crystal  symmetry  case  theory  result  experiment
InGa₆As₄Sb₃  #8  -  MACE-MPA-0 (machine-learned potential)  min. optical phonon freq. at Γ (imag. as negative) 41.55 cm^-1  -
InGaAlAs3  P3m1  -  PET-OMat-S (machine-learned potential)  min. optical phonon freq. at Γ (imag. as negative) 43.87 cm^-1; mean phonon thermal conductivity κph at a temperature of 300 K 15.74 W/mK; κ_lat ⊥ c at 300 K 17.42 W/mK; c-axis lattice thermal conductivity at 300 K 12.37 W/mK; mean κ_lat of the monoisotopic crystal at T = 300 K 15.82 W/mK  -
Hg₂Ag₃  #12  -  DFT-r2SCAN  min. optical phonon freq. at Γ (imag. as negative) 57.68 cm^-1  -
Ir₃Cu  #47  -  DFT-r2SCAN  min. optical phonon freq. at Γ (imag. as negative) 115.9 cm^-1; electron-phonon interaction constant lambda 0.361; electronic mean free path ℓ at 300 K 6.431 nm  -
Zn₂GeO₄  #122  under 9 GPa  r²SCAN+D3(BJ)-ATM  min. optical phonon freq. at Γ (imag. as negative) 71.60 cm^-1; mean electronic dielectric constant ε∞ 3.609; orientationally averaged refractive index in the long-wavelength limit 1.900; birefringence n∥ − n⊥ relative to the optic axis -0.020  Zn2GeO4 (hexagonal, R-3) at ambient pressure: refractive index = 1.769 (at 589 nm, in the basal plane)
CuAl₃P₂Se₂  #115  -  r²SCAN+D3(BJ)-ATM  min. optical phonon freq. at Γ (imag. as negative) 64.04 cm^-1  -
Pb5SnS5Te  P3m1  -  DFT-HSE06  min. optical phonon freq. at Γ (imag. as negative) 17.57 cm^-1  -
GaAlPSb  #115  under 6 GPa  DFT-PBEsol  min. optical phonon freq. at Γ (imag. as negative) 46.18 cm^-1; mean phonon thermal conductivity κph at a temperature of 300 K 16.42 W/mK; κ_lat ⊥ c at 300 K 19.05 W/mK; c-axis lattice thermal conductivity at 300 K 11.18 W/mK; mean κ_lat of the monoisotopic crystal at T = 300 K 16.73 W/mK  -
W₃VSi₂C₆  #156  under 2.5 GPa  DFT-r2SCAN  min. optical phonon freq. at Γ (imag. as negative) 38.65 cm^-1  -
Hf₂TiVN  #123  -  DFT-HSE06  min. optical phonon freq. at Γ (imag. as negative) 126.7 cm^-1  -
PbSnAs₂  #122  -  DFT-PBEsol  min. optical phonon freq. at Γ (imag. as negative) 30.77 cm^-1  -
Zn₂Al  #65  -  DFT-HSE06  min. optical phonon freq. at Γ (imag. as negative) 85.63 cm^-1  -
CaSnO3  Cmcm  -  DFT-PBEsol  min. optical phonon freq. at Γ (imag. as negative) 84.55 cm^-1; mean phonon thermal conductivity κph at a temperature of 300 K 10.91 W/mK; mean κ_lat of the monoisotopic crystal at T = 300 K 11.09 W/mK  CaSnO3 (Pnma): thermal conductivity = 0.0327 W/(cm K) (318.7 K, specimen density 5.08 g/cm3, 0.57% water absorption)
CoNi₃Ag₂  #10  lattice parameters set to CoNi₃Cu₂ values  MACE-MPA-0 (machine-learned potential)  min. optical phonon freq. at Γ (imag. as negative) 91.43 cm^-1  -
NaLiBe2P2  P-3m1  on the lattice of NaLiBe2As2  DFT-PBEsol  min. optical phonon freq. at Γ (imag. as negative) 103.5 cm^-1; mean electronic dielectric constant ε∞ 8.636; orientationally averaged refractive index in the long-wavelength limit 2.939  -
CuAu-ordered CuAlSe2  P-4m2  -1.6% uniaxial strain along [110]  PET-MAD-S 1.6+D3(BJ) (machine-learned potential)  min. optical phonon freq. at Γ (imag. as negative) 70.37 cm^-1  -